Relaxed structures from a DFT study of Ru substituting for Al at the coincidence interface of Al3Sc(111) with O-terminated α-quartz SiO2(0001)

They can include metastable forms and reference structures, such as a clean host or a free molecule. Learned potentials proposed many of the starting structures, and made any amorphous part.

A periodic cell (Al59O48RuSc20Si20), relaxed in r2SCAN with the first 24 atoms held:
148
Lattice="8.6688 5.0049 0 -8.6688 5.0049 0 -0.9895 0.6145 26.0755" pbc="T T T"
Si -1.861 3.516 21.544
Si -6.321 6.066 21.567
Si 2.376 6.011 21.687
Si -1.43 8.113 21.749
O 2.099 2.583 21.96
O -2.145 4.993 22.058
O 1.904 7.372 22.425
O -1.345 9.436 22.685
O -1.459 2.54 22.798
O 2.559 5.065 23.048
O -6.461 5.19 22.994
O -0.917 7.055 22.97
Al 2.22 3.282 23.623
Al -2.137 5.674 23.707
Al 2.312 8.431 23.849
Sc 6.624 5.895 24.072
Al -0.446 3.307 24.202
Sc 0.767 5.935 24.161
Al -0.732 8.459 24.285
Al -3.807 3.241 24.42
Al 3.835 5.717 24.376
Sc -4.898 5.806 24.434
Al -7.719 5.936 24.428
Al -3.647 8.241 24.405
Sc -1.05 3.569 0.395
Al 3.344 5.999 0.434
Sc 1.846 8.461 0.44
Al 0.369 1.041 0.513
Al 1.867 3.561 0.491
Al 0.394 6.013 0.501
Al -1.085 8.546 0.481
Al -3.932 3.527 0.643
Sc 4.705 3.475 0.644
Al -5.388 5.986 0.586
Al -2.498 6.045 0.61
Al 6.207 5.999 0.569
Al -1.018 1.83 2.857
Sc 1.863 1.825 2.884
Al -5.376 4.31 2.904
Al -2.451 4.303 2.894
Al 0.407 4.321 2.859
Al 3.283 4.331 2.893
Al 6.202 4.326 2.921
Al -3.91 6.807 2.929
Sc -1.015 6.841 2.883
Al 1.863 6.816 2.87
Sc 4.744 6.806 2.91
Al 0.422 9.336 2.869
Al -2.43 2.634 5.236
Al 0.443 2.635 5.25
Al 3.324 2.632 5.243
Al -6.785 5.124 5.249
Al -0.992 5.138 5.25
Sc 7.66 5.148 5.239
Al 0.459 7.643 5.249
Sc -3.872 5.125 5.256
Sc 1.886 5.128 5.251
Al 4.772 5.144 5.272
Al -2.437 7.631 5.256
Al 3.324 7.629 5.27
Al 0.44 0.936 7.594
Al -3.85 3.385 7.576
Sc -0.998 3.435 7.615
Al 1.886 3.442 7.628
Sc 4.77 3.443 7.592
Al -2.434 5.934 7.649
Al 0.467 5.921 7.636
Al 6.226 5.939 7.636
Al -5.32 5.955 7.55
Al -0.992 8.43 7.566
Al 3.336 5.921 7.657
Sc 1.918 8.428 7.68
Al -5.019 4.374 9.736
Al 0.262 9.338 9.831
Sc 1.978 1.693 9.934
Al 6.27 4.29 9.896
Al -3.785 6.772 9.945
Al 0.484 4.199 10.014
Sc -0.897 6.777 9.982
Sc 4.79 6.796 10.033
Al -0.976 1.743 10.051
Al 1.923 6.423 10.063
Al 3.404 4.207 10.172
Al -2.286 4.239 10.339
Ru 1.998 8.509 11.19
Al -7.66 5.457 12.12
Al -2.461 7.404 12.22
Al 5.235 4.813 12.311
Al 2.094 2.972 12.411
Sc -4.55 4.741 12.461
Al 0.206 7.144 12.711
Sc -1.227 2.25 12.921
O 0.571 3.417 13.283
O -3.509 6.404 13.354
O -0.173 0.577 13.511
O 5.615 6.195 13.476
O -4.729 3.187 13.59
O 3.214 3.199 13.765
O -0.253 5.831 13.817
O 0.921 8.243 13.932
Si 4.493 6.969 14.434
Si 0.128 4.451 14.466
Si -4.466 7.154 14.452
Si 0.136 9.418 14.655
O 3.418 5.861 14.933
O -1.153 3.477 14.983
O -5.325 5.883 15.018
O -1.265 8.858 15.201
O 1.155 4.645 15.692
O -3.611 7.799 15.655
O -3.422 2.518 15.764
O -7.721 5.162 15.841
Si 2.491 5.421 16.192
Si -2.061 3.144 16.335
Si -6.224 5.538 16.32
Si -2.254 8.319 16.341
O 2.137 6.773 17.009
O -5.576 4.262 17.057
O -2.244 4.54 17.096
O 3.208 4.374 17.197
O -1.597 7.112 17.193
O -1.415 2.023 17.312
O 6.113 4.59 17.274
O -6.232 6.812 17.306
Si 2.752 7.952 17.922
Si 6.946 5.659 18.148
Si -1.743 5.75 18.052
Si 2.81 3.132 18.158
O 4.117 7.464 18.629
O -0.31 10.021 18.574
O -0.303 5.395 18.679
O 1.51 3.523 19.016
O -4.614 7.84 19.147
O 1.677 8.322 19.058
O -2.844 5.914 19.215
O 6.045 5.912 19.467
Si 0.555 9.269 19.707
Si 0.429 4.438 19.764
Si 4.818 6.847 19.943
Si -3.788 6.845 20.129
O -0.668 3.475 20.443
O -0.391 8.257 20.538
O -7.422 5.415 20.59
O 3.714 6.02 20.802
O -3.239 2.979 20.879
O 1.142 5.398 20.86
O -4.831 5.897 20.938
O -2.876 7.738 21.14

A periodic cell (Al59O48RuSc20Si20), relaxed in r2SCAN with the first 24 atoms held:
148
Lattice="8.6688 5.0049 0 -8.6688 5.0049 0 -0.9895 0.6145 26.0755" pbc="T T T"
Si -1.861 3.516 21.544
Si -6.321 6.066 21.567
Si 2.376 6.011 21.687
Si -1.43 8.113 21.749
O 2.099 2.583 21.96
O -2.145 4.993 22.058
O 1.904 7.372 22.425
O -1.345 9.436 22.685
O -1.459 2.54 22.798
O 2.559 5.065 23.048
O -6.461 5.19 22.994
O -0.917 7.055 22.97
Al 2.22 3.282 23.623
Al -2.137 5.674 23.707
Al 2.312 8.431 23.849
Sc 6.624 5.895 24.072
Al -0.446 3.307 24.202
Sc 0.767 5.935 24.161
Al -0.732 8.459 24.285
Al -3.807 3.241 24.42
Al 3.835 5.717 24.376
Sc -4.898 5.806 24.434
Al -7.719 5.936 24.428
Al -3.647 8.241 24.405
Sc -1.082 3.613 0.395
Al 3.318 6.045 0.429
Sc 1.811 8.502 0.448
Al 0.338 1.08 0.512
Al 1.831 3.611 0.507
Al 0.357 6.058 0.504
Al -1.119 8.585 0.482
Al -3.968 3.56 0.643
Al -5.418 6.027 0.587
Al 6.175 6.037 0.581
Al -2.544 6.085 0.626
Sc 4.668 3.519 0.654
Al -1.079 1.902 2.87
Sc 1.804 1.899 2.887
Al -5.44 4.38 2.909
Al -2.521 4.377 2.911
Al 0.347 4.398 2.874
Al 3.221 4.406 2.907
Al 6.132 4.397 2.943
Al -3.979 6.882 2.946
Sc -1.087 6.916 2.89
Al 1.799 6.897 2.884
Sc 4.682 6.878 2.92
Al 0.356 9.41 2.876
Al 0.355 2.74 5.25
Al 0.359 7.744 5.241
Al -2.537 2.734 5.271
Al 3.237 2.737 5.272
Al -6.877 5.232 5.252
Sc -3.983 5.218 5.278
Al 4.682 5.23 5.294
Sc 7.572 5.24 5.26
Al -1.093 5.252 5.263
Sc 1.795 5.255 5.28
Al -2.546 7.73 5.281
Al 3.246 7.734 5.283
Al 0.299 1.049 7.632
Sc -1.085 3.581 7.588
Al 1.774 3.61 7.639
Al -5.452 6.066 7.585
Al 0.347 6.076 7.633
Al 6.108 6.068 7.642
Al -1.109 8.553 7.588
Sc 1.787 8.561 7.624
Al -3.947 3.595 7.744
Sc 4.648 3.557 7.681
Al -2.59 5.998 7.705
Al 3.242 6.084 7.686
Sc 1.785 1.953 9.878
Al -5.374 4.416 9.901
Al 6.269 4.473 9.915
Sc -1.1 6.908 9.936
Al -1.176 2.012 9.981
Ru -2.535 4.349 9.963
Al -3.952 6.705 9.957
Al 0.336 9.424 9.991
Al 0.191 4.413 10.123
Sc 4.645 6.922 10.068
Al 3.204 4.427 10.225
Al 1.732 6.828 10.177
Al -7.008 5.434 12.062
Al -2.546 7.609 12.145
Sc -3.911 4.765 12.27
Al 5.197 4.971 12.254
Al 2.253 3.016 12.438
Al 2.494 8.029 12.419
Al -0.056 6.796 12.566
Sc -0.865 1.997 12.797
O 0.676 3.389 13.277
O -3.359 6.456 13.335
O -4.66 3.022 13.444
O -8.449 5.362 13.385
O 5.861 6.199 13.524
O 1.101 7.906 13.694
O 3.222 3.034 13.911
O -0.447 5.673 13.852
Si 4.694 6.922 14.428
Si 0.173 4.366 14.482
Si -4.319 7.088 14.499
Si 0.434 9.188 14.502
O 3.619 5.82 14.936
O -0.963 3.324 15.09
O -0.951 8.647 15.108
O -4.948 5.759 15.192
O 1.269 4.73 15.6
O -3.413 7.854 15.588
O -3.358 2.651 15.725
O -7.366 4.844 15.692
Si 2.609 5.435 16.158
Si -2.042 8.326 16.258
Si -1.98 3.182 16.371
Si -6.021 5.465 16.354
O 2.25 6.832 16.905
O -2.17 4.632 17.023
O 6.319 4.691 17.051
O 3.244 4.375 17.202
O -6.265 6.822 17.202
O -5.425 4.312 17.298
O -1.498 7.184 17.264
O -1.431 2.113 17.453
Si 2.81 7.92 17.966
Si 2.816 3.101 18.116
Si 7.007 5.66 18.14
Si -1.684 5.786 18.054
O 4.139 7.327 18.645
O -0.246 10.014 18.553
O -0.254 5.376 18.665
O 1.527 3.486 18.998
O -4.604 7.773 19.089
O 1.674 8.227 19.066
O -2.796 5.902 19.215
O 6.047 5.761 19.445
Si 0.585 9.232 19.699
Si 0.457 4.413 19.758
Si 4.861 6.744 19.956
Si -3.771 6.823 20.116
O -0.647 3.478 20.458
O -0.393 8.257 20.534
O -7.385 5.381 20.573
O -3.187 2.918 20.833
O 1.17 5.391 20.834
O -4.823 5.899 20.94
O 3.749 5.977 20.851
O -2.872 7.738 21.121

A slab (Al59O48RuSc20Si20, net moment 1.6 μB), relaxed in r2SCAN with the first 24 atoms held:
148
Lattice="8.6688 5.0049 0 -8.6688 5.0049 0 0 0 38.53" pbc="T T F"
Si -1.861 3.516 15.063
Si -6.321 6.066 15.087
Si 2.376 6.011 15.206
Si -1.43 8.113 15.268
O 2.099 2.583 15.479
O -2.145 4.993 15.578
O 1.904 7.372 15.944
O 7.324 4.431 16.205
O -1.459 2.54 16.318
O -6.461 5.19 16.513
O -0.917 7.055 16.489
O 2.559 5.065 16.567
Al 2.22 3.282 17.142
Al -2.137 5.674 17.226
Al 2.312 8.431 17.369
Sc 6.624 5.895 17.591
Al -0.446 3.307 17.721
Sc 0.767 5.935 17.681
Al -0.732 8.459 17.805
Al 0.95 0.931 17.948
Al -3.807 3.241 17.94
Al 5.022 3.236 17.925
Al 3.835 5.717 17.895
Sc -4.898 5.806 17.953
O -3.62 6.881 6.501
O 5.613 6.523 6.591
O 0.321 4.588 6.688
O 1.13 9.072 6.748
O 3.016 3.18 7.551
O 6.41 5.557 7.608
O 1.833 8.015 7.746
Si -4.37 7.155 7.884
O 1.749 2.619 8.003
Si 0.681 3.915 8.088
Si 5.179 6.473 8.149
Si 0.673 9.011 8.298
O 3.818 5.802 8.624
O -4.994 5.877 8.667
O -0.741 8.431 8.749
O -0.549 3.215 8.884
O -3.353 7.869 8.942
O 1.306 5.027 9.097
O -3.139 2.673 9.157
O -7.524 5.137 9.351
Si 2.668 5.578 9.722
Si -2.024 8.302 9.71
Si -6.057 5.649 9.841
Si -1.786 3.175 9.89
O 2.304 6.989 10.438
O -2.107 4.62 10.539
O 6.355 4.721 10.455
O 2.457 1.958 10.776
O -5.457 4.48 10.802
O 3.228 4.53 10.847
O -1.651 7.22 10.863
O -1.45 2.136 11.103
Si 2.853 8.082 11.474
Si 6.971 5.641 11.628
Si -1.724 5.785 11.573
Si 2.835 3.216 11.694
O 8.357 4.977 12.12
O 4.175 7.495 12.188
O -0.291 5.448 12.252
O 1.542 3.553 12.6
O 1.723 8.306 12.62
O 4.067 2.841 12.693
O -2.84 5.86 12.76
O 5.951 5.702 12.912
Si 0.579 9.247 13.227
Si 0.431 4.461 13.298
Si 4.848 6.76 13.435
Si -3.778 6.827 13.636
O -0.648 3.489 14
O -7.425 5.407 14.133
O -0.36 8.246 14.096
O 3.715 5.997 14.338
O -3.177 2.853 14.414
O 1.112 5.401 14.445
O -4.817 5.902 14.5
O -2.872 7.712 14.688
Sc -2.07 4.221 19.998
Al 2.33 6.653 20.022
Sc 0.826 9.114 20.044
Al -0.649 1.693 20.105
Al 0.846 4.215 20.102
Al 6.565 4.191 20.077
Al -0.622 6.664 20.102
Al 2.265 1.638 20.179
Al -4.955 4.169 20.237
Al -3.532 6.697 20.224
Al 5.188 6.651 20.173
Sc 3.684 4.127 20.251
Al -2.066 2.508 22.469
Sc 0.821 2.509 22.493
Al 3.712 2.479 22.537
Al -6.416 4.992 22.497
Al -3.505 4.982 22.507
Al -0.636 5.003 22.46
Al 2.241 5.009 22.496
Al 5.158 5.01 22.53
Al 8.045 5.013 22.47
Sc -2.064 7.521 22.488
Al 0.815 7.499 22.463
Sc 3.698 7.483 22.512
Sc 0.814 5.84 24.833
Al -0.622 8.344 24.839
Al 2.261 8.341 24.847
Al 0.816 0.847 24.85
Al -3.512 3.341 24.867
Al -0.632 3.341 24.866
Al 2.252 3.337 24.877
Al 5.154 3.332 24.868
Sc -4.967 5.835 24.864
Al -2.073 5.836 24.859
Al 3.709 5.842 24.869
Sc 6.604 5.843 24.854
Al 2.253 1.676 27.248
Al -4.952 4.189 27.222
Sc -2.064 4.178 27.238
Sc 3.699 4.173 27.219
Al 6.597 4.174 27.213
Al -3.534 6.67 27.235
Al -0.628 6.668 27.213
Al 2.27 6.682 27.193
Al 5.168 6.68 27.227
Sc 0.82 9.193 27.177
Al -0.628 1.681 27.262
Al 0.804 4.17 27.256
Al 2.23 5.008 29.537
Al 0.803 7.604 29.459
Al -2.057 2.522 29.638
Al 3.699 2.516 29.631
Al -6.421 5.002 29.592
Al -3.507 5.001 29.593
Al 5.104 5.008 29.594
Al 8.053 5.002 29.594
Sc -2.099 7.506 29.578
Sc 3.719 7.521 29.588
Sc 0.822 2.495 29.722
Al -0.633 5.012 29.787
Ru 1.011 6.182 31.318
Al 3.406 5.639 31.897
Sc -5.014 5.77 31.902
Sc 6.549 5.766 31.9
Al -0.548 8.213 31.899
Al 0.781 0.583 32.017
Al 5.035 3.37 31.959
Al 2.187 8.265 31.987

A slab (Al59O48RuSc20Si20, net moment 1.6 μB), relaxed in r2SCAN with the first 24 atoms held:
148
Lattice="8.6688 5.0049 0 -8.6688 5.0049 0 0 0 38.53" pbc="T T F"
Si -1.861 3.516 15.063
Si -6.321 6.066 15.087
Si 2.376 6.011 15.206
Si -1.43 8.113 15.268
O 2.099 2.583 15.479
O -2.145 4.993 15.578
O 1.904 7.372 15.944
O 7.324 4.431 16.205
O -1.459 2.54 16.318
O -6.461 5.19 16.513
O -0.917 7.055 16.489
O 2.559 5.065 16.567
Al 2.22 3.282 17.142
Al -2.137 5.674 17.226
Al 2.312 8.431 17.369
Sc 6.624 5.895 17.591
Al -0.446 3.307 17.721
Sc 0.767 5.935 17.681
Al -0.732 8.459 17.805
Al 0.95 0.931 17.948
Al -3.807 3.241 17.94
Al 5.022 3.236 17.925
Al 3.835 5.717 17.895
Sc -4.898 5.806 17.953
O -3.62 6.886 6.5
O 5.611 6.525 6.59
O 0.321 4.585 6.685
O 1.131 9.069 6.748
O 3.015 3.183 7.553
O 6.408 5.558 7.605
O 1.833 8.013 7.748
Si -4.369 7.158 7.884
O 1.749 2.619 8.004
Si 0.68 3.915 8.086
Si 5.178 6.474 8.148
Si 0.674 9.01 8.297
O 3.817 5.803 8.624
O -4.994 5.879 8.667
O -0.741 8.432 8.749
O -0.551 3.216 8.882
O -3.353 7.871 8.943
O 1.305 5.027 9.095
O -3.139 2.672 9.157
O -7.523 5.138 9.35
Si 2.667 5.576 9.721
Si -2.023 8.303 9.71
Si -6.056 5.649 9.84
Si -1.786 3.175 9.89
O 2.303 6.986 10.439
O -2.106 4.62 10.539
O 6.355 4.721 10.456
O 2.456 1.956 10.778
O -5.457 4.478 10.799
O 3.227 4.529 10.845
O -1.65 7.22 10.863
O -1.449 2.136 11.102
Si 2.853 8.082 11.474
Si 6.972 5.642 11.628
Si -1.724 5.785 11.573
Si 2.834 3.215 11.694
O 8.357 4.977 12.12
O 4.175 7.496 12.188
O -0.291 5.449 12.253
O 1.541 3.553 12.599
O 1.724 8.306 12.619
O 4.067 2.842 12.694
O -2.841 5.86 12.759
O 5.952 5.703 12.912
Si 0.579 9.247 13.227
Si 0.431 4.461 13.298
Si 4.848 6.761 13.435
Si -3.778 6.827 13.635
O -0.648 3.489 14
O -7.425 5.407 14.133
O -0.359 8.246 14.097
O 3.714 5.997 14.337
O -3.178 2.854 14.414
O 1.112 5.4 14.446
O -4.817 5.903 14.501
O -2.872 7.712 14.687
Sc -2.071 4.224 19.994
Al 2.326 6.653 20.026
Sc 0.824 9.115 20.045
Al -0.65 1.694 20.105
Al 0.844 4.218 20.102
Al 6.562 4.191 20.077
Al -0.622 6.667 20.103
Al 2.266 1.637 20.178
Al -4.957 4.169 20.24
Al -3.533 6.7 20.223
Al 5.187 6.651 20.174
Sc 3.681 4.127 20.251
Al -2.067 2.513 22.464
Sc 0.821 2.511 22.485
Al 3.711 2.477 22.538
Al -6.42 4.987 22.505
Al -3.506 4.984 22.502
Al -0.634 5.009 22.458
Al 2.235 5.012 22.498
Al 5.155 5.013 22.529
Al 8.046 5.013 22.471
Sc -2.064 7.526 22.486
Al 0.812 7.503 22.473
Sc 3.692 7.481 22.516
Al 0.814 0.829 24.839
Al -3.516 3.341 24.849
Al -0.624 3.348 24.846
Sc 6.6 5.848 24.842
Al 2.245 3.335 24.872
Al 5.157 3.335 24.862
Sc -4.964 5.826 24.869
Al -2.064 5.85 24.851
Sc 0.817 5.85 24.86
Al 3.7 5.854 24.889
Al -0.62 8.346 24.852
Al 2.254 8.335 24.87
Al 2.26 1.65 27.201
Al -0.632 1.69 27.186
Al -4.967 4.17 27.228
Sc -2.067 4.193 27.178
Sc 3.704 4.166 27.192
Al 6.595 4.183 27.218
Al -3.513 6.68 27.22
Al -0.632 6.684 27.233
Al 5.155 6.692 27.211
Sc 0.811 9.164 27.228
Al 0.85 4.211 27.306
Al 2.225 6.6 27.405
Sc 0.797 2.441 29.548
Al -2.048 2.561 29.53
Al 3.672 2.568 29.529
Ru 2.2 4.922 29.595
Al -6.428 4.981 29.612
Al -3.395 5.029 29.597
Al -0.458 5.027 29.606
Al 8.035 5.02 29.563
Al 4.977 5.053 29.579
Sc -2.086 7.552 29.587
Sc 3.774 7.622 29.615
Al 0.887 7.302 29.809
Al 2.337 3.378 31.711
Al 3.422 5.81 31.698
Sc -4.864 5.863 31.846
Sc 6.531 5.992 31.82
Al 5.062 3.535 31.935
Al 2.183 8.444 31.938
Al -0.597 8.572 31.883
Al 0.878 0.822 32.017

A slab (Al59O48RuSc20Si20, net moment 1.6 μB), relaxed in r2SCAN with the first 24 atoms held:
148
Lattice="8.6688 5.0049 0 -8.6688 5.0049 0 0 0 38.53" pbc="T T F"
Si -1.861 3.516 15.063
Si -6.321 6.066 15.087
Si 2.376 6.011 15.206
Si -1.43 8.113 15.268
O 2.099 2.583 15.479
O -2.145 4.993 15.578
O 1.904 7.372 15.944
O 7.324 4.431 16.205
O -1.459 2.54 16.318
O -6.461 5.19 16.513
O -0.917 7.055 16.489
O 2.559 5.065 16.567
Al 2.22 3.282 17.142
Al -2.137 5.674 17.226
Al 2.312 8.431 17.369
Sc 6.624 5.895 17.591
Al -0.446 3.307 17.721
Sc 0.767 5.935 17.681
Al -0.732 8.459 17.805
Al 0.95 0.931 17.948
Al -3.807 3.241 17.94
Al 5.022 3.236 17.925
Al 3.835 5.717 17.895
Sc -4.898 5.806 17.953
O -3.62 6.888 6.5
O 5.615 6.521 6.591
O 0.32 4.586 6.686
O 1.129 9.074 6.746
O 3.017 3.185 7.556
O 6.411 5.556 7.609
O 1.833 8.016 7.743
Si -4.369 7.158 7.884
O 1.749 2.62 8.003
Si 0.68 3.915 8.086
Si 5.179 6.472 8.148
Si 0.674 9.011 8.296
O 3.818 5.802 8.624
O -4.994 5.878 8.666
O -0.74 8.432 8.749
O -0.55 3.216 8.883
O -3.351 7.868 8.944
O 1.305 5.029 9.094
O -3.138 2.673 9.156
O -7.523 5.138 9.35
Si 2.667 5.578 9.721
Si -2.022 8.302 9.711
Si -6.056 5.649 9.84
Si -1.785 3.174 9.89
O 2.304 6.989 10.437
O -2.106 4.619 10.539
O 6.356 4.719 10.456
O 2.457 1.958 10.776
O -5.457 4.48 10.801
O 3.226 4.531 10.847
O -1.648 7.219 10.863
O -1.448 2.135 11.102
Si 2.853 8.083 11.473
Si 6.972 5.641 11.628
Si -1.724 5.784 11.573
Si 2.835 3.216 11.694
O 8.357 4.976 12.121
O 4.175 7.496 12.188
O -0.291 5.449 12.254
O 1.541 3.552 12.6
O 1.724 8.306 12.619
O 4.067 2.843 12.693
O -2.841 5.86 12.759
O 5.951 5.703 12.912
Si 0.579 9.246 13.227
Si 0.431 4.46 13.298
Si 4.848 6.761 13.435
Si -3.778 6.827 13.635
O -0.648 3.488 14
O -7.425 5.407 14.133
O -0.358 8.246 14.097
O 3.714 5.997 14.337
O -3.177 2.854 14.414
O 1.112 5.399 14.446
O -4.818 5.903 14.5
O -2.872 7.712 14.687
Sc -2.07 4.222 19.996
Al 2.33 6.654 20.024
Sc 0.824 9.113 20.044
Al -0.652 1.692 20.105
Al 0.844 4.216 20.102
Al 6.562 4.19 20.081
Al -0.622 6.664 20.105
Al 2.267 1.633 20.181
Sc 3.682 4.125 20.249
Al -4.954 4.169 20.238
Al -3.533 6.694 20.224
Al 5.188 6.651 20.174
Al -2.066 2.504 22.468
Sc 0.824 2.506 22.482
Al 3.713 2.483 22.54
Al -6.42 4.986 22.503
Al -3.507 4.981 22.504
Al -0.628 5.006 22.46
Al 2.242 5.009 22.502
Al 5.153 5.007 22.534
Al 8.042 5.01 22.474
Sc -2.066 7.519 22.49
Al 0.813 7.504 22.474
Sc 3.696 7.484 22.514
Al 0.813 0.835 24.845
Al -0.614 3.332 24.842
Al -0.625 8.347 24.845
Al -3.525 3.333 24.857
Al 2.257 3.34 24.87
Al 5.152 3.329 24.874
Sc -4.966 5.829 24.87
Al 3.703 5.836 24.874
Sc 6.594 5.837 24.865
Al -2.07 5.852 24.855
Sc 0.819 5.852 24.861
Al 2.26 8.342 24.871
Sc -2.052 4.162 27.147
Al -0.636 1.679 27.23
Al 2.254 1.671 27.211
Al 6.585 4.149 27.226
Sc 3.688 4.181 27.238
Al -0.629 6.672 27.244
Al 5.153 6.668 27.235
Sc 0.805 9.183 27.208
Al -4.948 4.201 27.279
Al 0.808 4.186 27.261
Al -3.521 6.645 27.26
Al 2.262 6.696 27.257
Ru -3.462 5.003 29.372
Al 3.755 2.378 29.499
Sc 0.828 2.459 29.582
Al -2.095 2.667 29.596
Al -6.305 4.967 29.56
Al -0.728 5.029 29.649
Al 5.12 5.01 29.628
Al 8.096 5.01 29.584
Sc -2.082 7.548 29.625
Sc 3.738 7.487 29.624
Al 0.797 7.453 29.713
Al 2.182 4.975 29.758
Sc -4.346 5.514 31.588
Sc 6.691 5.979 31.847
Al 2.56 3.094 31.86
Al 3.711 5.709 31.94
Al 2.202 8.238 31.919
Al -0.503 8.55 31.941
Al 1.087 0.74 31.951
Al 5.213 3.48 32.047

A slab (Al59O48RuSc20Si20, net moment 1.6 μB), relaxed in r2SCAN with the first 24 atoms held:
148
Lattice="8.6688 5.0049 0 -8.6688 5.0049 0 0 0 38.53" pbc="T T F"
Si -1.861 3.516 15.063
Si -6.321 6.066 15.087
Si 2.376 6.011 15.206
Si -1.43 8.113 15.268
O 2.099 2.583 15.479
O -2.145 4.993 15.578
O 1.904 7.372 15.944
O 7.324 4.431 16.205
O -1.459 2.54 16.318
O -6.461 5.19 16.513
O -0.917 7.055 16.489
O 2.559 5.065 16.567
Al 2.22 3.282 17.142
Al -2.137 5.674 17.226
Al 2.312 8.431 17.369
Sc 6.624 5.895 17.591
Al -0.446 3.307 17.721
Sc 0.767 5.935 17.681
Al -0.732 8.459 17.805
Al 0.95 0.931 17.948
Al -3.807 3.241 17.94
Al 5.022 3.236 17.925
Al 3.835 5.717 17.895
Sc -4.898 5.806 17.953
O -3.622 6.888 6.499
O 5.615 6.52 6.592
O 0.319 4.588 6.687
O 1.129 9.075 6.746
O 3.016 3.185 7.556
O 6.412 5.556 7.611
O 1.833 8.017 7.743
Si -4.37 7.158 7.884
O 1.749 2.62 8.003
Si 0.68 3.916 8.087
Si 5.179 6.473 8.148
Si 0.674 9.012 8.296
O 3.818 5.803 8.624
O -4.994 5.879 8.666
O -0.739 8.43 8.75
O -0.55 3.216 8.883
O -3.351 7.869 8.942
O 1.306 5.028 9.096
O -3.139 2.674 9.156
O -7.523 5.138 9.35
Si 2.667 5.577 9.721
Si -2.022 8.302 9.71
Si -6.056 5.65 9.84
Si -1.786 3.175 9.89
O 2.304 6.989 10.437
O -2.106 4.62 10.539
O 6.356 4.72 10.455
O 2.458 1.958 10.776
O -5.457 4.481 10.8
O 3.227 4.532 10.847
O -1.65 7.22 10.864
O -1.45 2.136 11.102
Si 2.853 8.083 11.473
Si 6.971 5.642 11.628
Si -1.724 5.785 11.573
Si 2.835 3.216 11.694
O 8.356 4.977 12.121
O 4.175 7.497 12.188
O -0.291 5.449 12.253
O 1.541 3.553 12.599
O 1.723 8.306 12.618
O 4.067 2.842 12.694
O -2.841 5.86 12.76
O 5.95 5.703 12.911
Si 0.579 9.247 13.227
Si 0.431 4.46 13.298
Si 4.847 6.761 13.435
Si -3.779 6.827 13.635
O -0.648 3.489 14
O -7.425 5.407 14.133
O -0.359 8.246 14.097
O 3.714 5.997 14.337
O -3.177 2.853 14.414
O 1.112 5.4 14.446
O -4.817 5.903 14.5
O -2.872 7.712 14.688
Sc -2.068 4.222 19.992
Al 2.33 6.652 20.023
Sc 0.827 9.111 20.043
Al -0.648 1.691 20.107
Al 0.846 4.217 20.103
Al 6.566 4.192 20.079
Al -0.625 6.665 20.103
Al 2.268 1.637 20.18
Al -4.952 4.172 20.239
Al -3.531 6.697 20.224
Al 5.192 6.65 20.172
Sc 3.685 4.128 20.255
Al -2.063 2.506 22.46
Sc 0.83 2.507 22.488
Al 3.716 2.479 22.541
Al -6.415 4.99 22.501
Al -3.502 4.982 22.502
Al -0.634 5.005 22.459
Al 2.24 5.012 22.502
Al 5.162 5.013 22.532
Al 8.054 5.011 22.475
Sc -2.062 7.524 22.492
Al 0.816 7.502 22.471
Sc 3.698 7.483 22.506
Al -3.516 3.339 24.842
Al -0.626 3.339 24.835
Al -0.614 8.351 24.846
Al 0.827 0.836 24.85
Al 2.254 3.334 24.887
Al 5.163 3.333 24.877
Sc -4.962 5.834 24.874
Al -2.073 5.849 24.854
Sc 0.809 5.847 24.854
Al 3.705 5.844 24.871
Sc 6.61 5.843 24.853
Al 2.257 8.342 24.856
Al -0.606 1.68 27.206
Al -4.963 4.158 27.2
Sc -2.073 4.169 27.158
Al 0.804 4.18 27.243
Sc 3.702 4.185 27.214
Al 6.613 4.18 27.215
Al -0.646 6.67 27.241
Al 5.153 6.668 27.22
Sc 0.83 9.181 27.218
Al 2.342 1.683 27.338
Al -3.56 6.69 27.29
Al 2.25 6.669 27.251
Al -3.534 5.063 29.468
Sc 0.766 2.47 29.584
Ru 3.78 2.488 29.614
Al -2.073 2.601 29.565
Al 5.051 4.963 29.605
Al 8.041 5.02 29.575
Al -6.334 5.062 29.586
Sc -2.102 7.54 29.607
Sc 3.724 7.53 29.578
Al 2.236 4.908 29.663
Al -0.618 5.017 29.67
Al 0.789 7.464 29.717
Al 2.427 3.269 31.84
Sc -4.796 5.861 31.803
Sc 6.578 6.01 31.83
Al 5.07 3.514 31.927
Al 3.521 5.792 31.876
Al 2.18 8.366 31.876
Al -0.606 8.556 31.927
Al 0.925 0.763 32.001
